Calculated properties

Formula, Space group, Case, Functional, "Mean distance from C to 4 In neighbours (for the defect's C, 64-site cell, one k-point) [Å]"
cubic InP, F4̄3m, "selenium at the phosphorus position paired with carbon at the phosphorus position, Cs geometry, charge q = 0", HSE06 at r2SCAN's lattice, 2.223